Compound  Space group  Theory  Result
orthorhombic La3Zn2Al3  Cmcm  r²SCAN  interband contribution to ε_2 at 0.5 eV 66; interband contribution to ε_2 at 0.75 eV 46; interband contribution to ε_2 at 1 eV 38; interband contribution to ε_2 at 1.25 eV 35; interband contribution to ε_2 at 1.5 eV 28; interband contribution to ε_2 at 2 eV 24
tetragonal YInAl2  P4/mmm  r²SCAN  interband contribution to ε_2 at 3 eV 15; interband contribution to ε_2 at 5 eV 8.9
orthorhombic CaZnGa2  Cmcm  r²SCAN  interband contribution to ε_2 at 0.5 eV 45; interband contribution to ε_2 at 0.75 eV 30; interband contribution to ε_2 at 1 eV 33; interband contribution to ε_2 at 1.25 eV 30; interband contribution to ε_2 at 1.5 eV 34; interband contribution to ε_2 at 2 eV 27
monoclinic La8IrAl2  C2/m  r²SCAN  interband contribution to ε_2 at 0.5 eV 75; interband contribution to ε_2 at 0.75 eV 55; interband contribution to ε_2 at 1 eV 44; interband contribution to ε_2 at 1.25 eV 38; interband contribution to ε_2 at 1.5 eV 33; interband contribution to ε_2 at 2 eV 25
Mg4Pt2In5  P2/m  r²SCAN  interband contribution to ε_2 at 3 eV 7.4; interband contribution to ε_2 at 5 eV 3.0
tetragonal Ti3PdO  I4/mcm  r²SCAN  interband contribution to ε_2 at 3 eV 14; interband contribution to ε_2 at 5 eV 9.2
WFeAl  I4mm  r²SCAN  interband contribution to ε_2 at 0.5 eV 26; interband contribution to ε_2 at 0.75 eV 29; interband contribution to ε_2 at 1 eV 24; interband contribution to ε_2 at 1.25 eV 19; interband contribution to ε_2 at 1.5 eV 20; interband contribution to ε_2 at 2 eV 23
orthorhombic Pt6Zn5Si  Immm  r²SCAN  interband contribution to ε_2 at 3 eV 12; interband contribution to ε_2 at 5 eV 6.7
trigonal Mg7Au2Ga  P3m1  r²SCAN  interband contribution to ε_2 at 0.5 eV 90; interband contribution to ε_2 at 0.75 eV 55; interband contribution to ε_2 at 1 eV 35; interband contribution to ε_2 at 1.25 eV 19; interband contribution to ε_2 at 1.5 eV 14; interband contribution to ε_2 at 2 eV 27
tetragonal Mg2ZnGa  P4/mmm  r²SCAN  interband contribution to ε_2 at 0.5 eV 75; interband contribution to ε_2 at 0.75 eV 55; interband contribution to ε_2 at 1 eV 31; interband contribution to ε_2 at 1.25 eV 21; interband contribution to ε_2 at 1.5 eV 13; interband contribution to ε_2 at 2 eV 5.0
SrIrAuGa2  P4/nmm  r²SCAN  interband contribution to ε_2 at 3 eV 6.6; interband contribution to ε_2 at 5 eV 4.4
trigonal Zr2AuZn6  P-3m1  r²SCAN  interband contribution to ε_2 at 0.5 eV 85; interband contribution to ε_2 at 0.75 eV 62; interband contribution to ε_2 at 1 eV 41; interband contribution to ε_2 at 1.25 eV 30; interband contribution to ε_2 at 1.5 eV 22; interband contribution to ε_2 at 2 eV 18
monoclinic Ag8Au3  C2/m  r²SCAN  interband contribution to ε_2 at 3 eV 2.9; interband contribution to ε_2 at 5 eV 4.3
monoclinic BaPtAuBiSb  P2_1/m  r2SCAN+rVV10  interband contribution to ε_2 at 3 eV 12; interband contribution to ε_2 at 5 eV 8.3
Ba2Pd6Bi  C2/m  r²SCAN  interband contribution to ε_2 at 0.5 eV 45; interband contribution to ε_2 at 0.75 eV 28; interband contribution to ε_2 at 1 eV 22; interband contribution to ε_2 at 1.25 eV 21; interband contribution to ε_2 at 1.5 eV 17; interband contribution to ε_2 at 2 eV 13
monoclinic Rh6CuZn  C2/m  r²SCAN  interband contribution to ε_2 at 0.5 eV 151; interband contribution to ε_2 at 0.75 eV 92; interband contribution to ε_2 at 1 eV 80; interband contribution to ε_2 at 1.25 eV 60; interband contribution to ε_2 at 1.5 eV 55; interband contribution to ε_2 at 2 eV 40